With DFT-PBEsol, we obtain for Sb-doped wurtzite AlN with Sb on 4.17% of cation sites (fully relaxed, single Al46Sb2N48 SQS) (remark: the same calculation in HSE06 missed its lab check) a calculated band gap E_g (counting any defect levels) of 1.98 eV.

With optB86b-vdW, we obtain for a bilayer of SnSSe (S-Sn-Se from the bottom) on SnSSe (Se-Sn-S from the bottom) in AcB CbA stacking (stacking listed bottom to top, anions in uppercase) (remark: not checked against measurements) a calculated band gap E_g of 0.67 eV.

Calculations on Pca2₁ ZrO2 with 6.25% Mg on cation sites, compensated by vacancies on 3.12% of O sites (film constrained in plane to the (111) net of the polar phase, biaxially strained by 0%, own lowest-energy orientation, alloy modeled by one Zr30Mg2O62 SQS) with HSE06 on r2SCAN+rVV10 geometries (remark: not checked against measurements) yield a calculated band gap E_g (counting any defect levels) of 5.31 eV.

Calculations on layered hexagonal AlN alloyed with Zn and Zr (16.7% and 16.7% of the cation sublattice, respectively), flat layers imposed (epitaxial constraint: wurtzite-phase (0001), biaxial strain +2%, single quasirandom configuration, Al32Zn8Zr8N48) with HSE06 on r2SCAN+rVV10 geometries (remark: this method missed its lab check) yield a calculated band gap E_g (counting any defect levels) of 1.71 eV.

With HSE06 on r2SCAN+rVV10 geometries, we obtain for monoclinic (P21/c) HfO2 with Ca on 3.12% of the cation sites and W on 3.12% of the cation sites (stress-free, one quasi-random Hf30CaWO64 cell) (remark: not checked against measurements) a calculated band gap E_g (counting any defect levels) of 3.69 eV.

Calculations on antipolar orthorhombic (Pbca) HfO2 with Sc on 3.12% of the cation sites and H on 1.56% of the anion sites (stress-free, one quasi-random Hf31ScO63H cell) with r2SCAN+rVV10 (remark: not checked against measurements) yield a calculated band gap E_g (counting any defect levels) of 4.79 eV.

Calculations on the antipolar Pbca phase of Hf0.5Zr0.5O2 with uncompensated oxygen vacancies at 1.56% of the oxygen sites (film constrained in plane to the (001) net of the polar phase, biaxially strained by +2%, own lowest-energy orientation, alloy modeled by one Hf16Zr16O63 SQS) with DFT-r2SCAN (remark: not checked against measurements) yield a calculated band gap E_g (counting any defect levels) of 1.66 eV.

With HSE06 on r2SCAN+rVV10 geometries, we obtain for Sr-Ge co-doped wurtzite AlN with 12.5% Sr and 12.5% Ge on the cation sites (fully relaxed, one Al36Sr6Ge6N48 SQS, lowest unconstrained polarization switching pathway found for 48 f.u.) a calculated band gap E_g (at the transition state) of 2.44 eV.